DFT results

With HSE06, we obtain for Y3IrSi3 (C2/m) a calculated E_gap of 0.0 eV.